Compound, Symmetry, Case, Functional, Remark, Result
amorphous InGaZnO4 (cooled at 270 K/ps), -, "Zn atom (with a share of the trapped electrons; neighbours O at 1.98, 2.17 and 2.20 Å; nearest metal In at 2.58 Å; 1.57 Å from the defect) at an O vacancy with one H 3.0 Å away (charge -1; as H on metal; the missing O was bonded to 1 In, 1 Ga and 1 Zn; the metals nearest to the vacant site are Zn at 1.6 Å, In at 2.0 Å, Ga at 2.5 Å, Zn at 3.1 Å and Zn at 3.5 Å)", LAK ΔSCF on r2SCAN geometries, "not checked against measurements; a learned potential made the glass; it may ionize in a larger cell; metals trap two of the electrons, and in HSE06 such forms are almost never as stable as charge +1; includes a lasting rearrangement of the glass; without the cell's charged background, about 0.2 eV higher per unit of positive charge", core-level Zn 2p binding-energy shift (relative to its element's mean in the defect-free film) -0.03 eV
amorphous In-Zn oxide (In:Zn = 1:2), -, "Zn atom (with a share of the trapped electrons; neighbours O at 1.95, 1.96 and 2.01 Å; nearest metal In at 2.65 Å; 2.09 Å from the defect) at an O vacancy (charge 0; the missing O was bonded to 2 In and 2 Zn; nearest metals In at 1.7 Å, Zn at 2.1 Å, Zn at 2.4 Å, In at 2.6 Å and Zn at 3.2 Å)", HSE06 ΔSCF on r2SCAN geometries, not checked against measurements; a learned potential made the glass; it may ionize in a larger cell, core-level Zn 2p binding-energy shift (relative to its element's mean in the defect-free film) -0.22 eV
amorphous phase of In-Ga-Zn-O with 2:1:2 cation stoichiometry, -, "Zn atom (neighbours O at 1.87, 1.94 and 2.01 Å; H at 1.62 Å; nearest metal Zn at 2.70 Å; 1.62 Å from the defect) at an O vacancy holding two H (charge 0; as two H on metals; the missing O was bonded to 2 In and 1 Zn; nearest metals Zn at 2.0 Å, In at 2.1 Å, Zn at 2.9 Å, In at 3.1 Å and Zn at 3.4 Å)", LAK ΔSCF on r2SCAN geometries, not checked against measurements; a learned potential made the glass; includes a lasting rearrangement of the glass, core-level Zn 2p binding-energy shift (relative to its element's mean in the defect-free film) -0.22 eV
amorphous gallium-zinc oxide (1:5 Ga:Zn), -, "Zn atom (with a share of the trapped electrons; neighbours O at 1.95, 2.01 and 2.09 Å; nearest metal Ga at 2.54 Å; 1.67 Å from the defect) at an O vacancy with one H 2.1 Å away (charge -1; as H on metal; the missing O was bonded to 1 Ga and 2 Zn; the metals nearest to the vacant site are Ga at 1.4 Å, Zn at 1.7 Å, Zn at 1.7 Å, Zn at 2.9 Å and Ga at 3.2 Å)", LAK ΔSCF on r2SCAN geometries, "not checked against measurements; a learned potential made the glass; metals trap two of the electrons, and in HSE06 such forms are almost never as stable as charge +1; without the cell's charged background, about 0.2 eV higher per unit of positive charge", core-level Zn 2p binding-energy shift (relative to its element's mean in the defect-free film) -0.08 eV
amorphous In-Ga-Zn oxide (In:Ga:Zn = 2:1:3), -, "Zn atom (neighbours O at 1.96, 1.97, 2.02 and 2.06 Å; nearest metal Zn at 2.67 Å), defect-free, quenched sample 3", r2SCAN ΔSCF, not checked against measurements; a learned potential made the glass, core-level Zn 2p binding-energy shift (relative to its element's mean in the defect-free film) 0.38 eV
α-aluminum(III) oxide, #167, "pair made of a Ge-for-Al substitution and a Zn-for-Al substitution (Ge_{Al}–Zn_{Al}), charge 0, atom: Zn with 6 O at 1.91 to 2.26 Å, part of the defect", PBEsol ΔSCF on r2SCAN geometries, "such values missed their lab check, which had only other elements", core-level Zn 2p binding-energy shift (relative to Zn on Al's site at charge -1) 0.60 eV
amorphous gallium-zinc oxide (1:2 Ga:Zn), -, "Zn atom (neighbours O at 1.89, 1.92, 2.01 and 2.04 Å; nearest metal Zn at 3.01 Å; 2.33 Å from the defect) at interstitial H (charge +1; as a hydroxyl; nearest metals Zn at 2.3 Å, Zn at 2.4 Å, Ga at 2.5 Å, Zn at 2.5 Å and Zn at 2.5 Å)", LAK ΔSCF on r2SCAN geometries, "not checked against measurements; a learned potential made the glass; without the cell's charged background, about 0.2 eV higher per unit of positive charge", core-level Zn 2p binding-energy shift (relative to its element's mean in the defect-free film) 0.27 eV
amorphous phase of In-Ga-Zn-O with 5:1:3 cation stoichiometry, -, "Zn atom (with a share of the trapped electrons; neighbours O at 2.01, 2.03 and 2.04 Å; nearest metal Zn at 2.66 Å; 1.55 Å from the defect) at an O vacancy (charge 0; the missing O was bonded to 2 In and 2 Zn; nearest metals Zn at 1.6 Å, Zn at 1.7 Å, In at 2.0 Å, In at 2.3 Å and Ga at 3.3 Å)", HSE06 ΔSCF on r2SCAN geometries, not checked against measurements; a learned potential made the glass; the structure isn't a minimum in HSE06, core-level Zn 2p binding-energy shift (relative to its element's mean in the defect-free film) 0.48 eV
HfO2 on InGaZn4O7 (both amorphous), -, Zn atom (bonded to 1 H at 1.84 Å and 4 O at 2.01 to 2.18 Å; bonded to the added H; 0.2 Å into the amorphous InGaZn4O7 from the interface) at an O vacancy with added 2 H (charge +2; 1.4 Å into the amorphous InGaZn4O7 from the interface) in a stack, PBEsol ΔSCF on HSE06 geometries, atoms' shifts narrowly missed their lab check; one small model of the interface; includes a wider rearrangement of the stack; atoms move off their sites, core-level Zn 2p binding-energy shift (relative to the same atom without the defect) 0.10 eV; initial-state part of the Zn 2p shift (relative to the same atom without the defect) 0.22 eV; final-state (screening) part of the Zn 2p shift (relative to the same atom without the defect) -0.12 eV
zinc-blende ZnS, #216, "Pb-for-Zn substitution (Pb_{Zn}), charge 0, atom: Zn with 4 S at 2.33 to 2.34 Å, 5.4 Å from the defect", r2SCAN ΔSCF, "such values missed their lab check, which had only other elements", core-level Zn 2p binding-energy shift (relative to the perfect crystal) 0.03 eV; initial-state part of the Zn 2p shift (relative to the perfect crystal) 0.02 eV; final-state (screening) part of the Zn 2p shift (relative to the perfect crystal) 0.01 eV
Al2O3 on InGa3Zn2O8 (both amorphous), -, Zn atom (bonded to 4 O at 1.88 to 2.22 Å; 2.3 Å from the defect's centre; 1.5 Å into the amorphous InGa3Zn2O8 from the interface) at interstitial H (charge +1; 0.9 Å into the amorphous InGa3Zn2O8 from the interface) in a stack, r2SCAN ΔSCF on HSE06 geometries, atoms' shifts narrowly missed their lab check; one small model of the interface, core-level Zn 2p binding-energy shift (relative to the mean line inside the amorphous InGa3Zn2O8 without the defect) 1.02 eV
monoclinic gallium sesquioxide, -, "pair made of a Zn-for-Ga substitution and an O vacancy (Zn_{Ga}–V_{O}), charge -1, on the O site with 3 Ga at 1.84 to 1.94 Å and the Ga site with 6 O at 1.94 to 2.07 Å, atom: Zn with 5 O at 1.98 to 2.15 Å, part of the defect", HSE06 ΔSCF on r2SCAN geometries, "such values missed their lab check, which had only other elements", core-level Zn 2p binding-energy shift (relative to Zn on Ga's site at charge -1) 0.51 eV
amorphous In-Ga-Zn oxide (In:Ga:Zn = 5:1:6), -, "Zn atom (neighbours O at 1.93, 1.93 and 1.95 Å; H at 1.68 Å; nearest metal In at 3.15 Å; 1.68 Å from the defect) at interstitial H (charge -1; as H on metal; nearest metals Zn at 1.7 Å, In at 1.9 Å, Zn at 2.2 Å, Zn at 3.3 Å and In at 3.5 Å)", HSE06 ΔSCF on r2SCAN geometries, "not checked against measurements; a learned potential made the glass; usually not the lowest form at this charge; without the cell's charged background, about 0.2 eV higher per unit of positive charge", core-level Zn 2p binding-energy shift (relative to its element's mean in the defect-free film) -0.20 eV
amorphous phase of In-Ga-Zn-O with 1:3:6 cation stoichiometry, -, "Zn atom (with a share of the trapped electrons; neighbours O at 1.95, 2.06 and 2.10 Å; nearest metal Zn at 2.42 Å; 2.85 Å from the defect) at interstitial H (charge -1; as a hydroxyl; nearest metals Zn at 2.6 Å, Zn at 2.7 Å, Zn at 2.9 Å, Ga at 3.0 Å and In at 3.2 Å)", LAK ΔSCF on r2SCAN geometries, "not checked against measurements; a learned potential made the glass; it may ionize in a larger cell; metals trap two of the electrons, and in HSE06 such forms are almost never as stable as charge +1; without the cell's charged background, about 0.2 eV higher per unit of positive charge", core-level Zn 2p binding-energy shift (relative to its element's mean in the defect-free film) -0.20 eV
amorphous phase of In-Ga-Zn-O with 1:1:4 cation stoichiometry, -, "Zn atom (neighbours O at 1.96, 2.04, 2.04 and 2.50 Å; H at 1.68 Å; nearest metal Zn at 2.94 Å; 1.68 Å from the defect) at an O vacancy holding two H (charge 0; as two H on metals; the missing O was bonded to 2 In and 2 Zn; nearest metals In at 2.0 Å, Zn at 2.1 Å, Zn at 2.2 Å, In at 2.9 Å and Ga at 3.1 Å)", LAK ΔSCF on r2SCAN geometries, not checked against measurements; a learned potential made the glass, core-level Zn 2p binding-energy shift (relative to its element's mean in the defect-free film) 0.34 eV
amorphous HfO2 on amorphous In3GaZn2O8, -, Zn atom (bonded to 5 O at 2.02 to 2.29 Å; 2.4 Å from the defect's centre; 0.6 Å into the amorphous In3GaZn2O8 from the interface) at an O vacancy with added H (charge +3; 1.1 Å into the amorphous In3GaZn2O8 from the interface) in a stack, PBEsol ΔSCF on HSE06 geometries, atoms' shifts narrowly missed their lab check; one small model of the interface; includes a wider rearrangement of the stack; atoms move off their sites; the passivant doesn't stay bonded at the defect, core-level Zn 2p binding-energy shift (relative to the same atom without the defect) 0.61 eV; initial-state part of the Zn 2p shift (relative to the same atom without the defect) 0.37 eV; final-state (screening) part of the Zn 2p shift (relative to the same atom without the defect) 0.24 eV